Calculated properties

r2SCAN predicts that Mn2ZnN (space group R3m) has a quadrupole coupling size (N) of 0.423 MHz and a highest NQR line (N) of 0.420 MHz.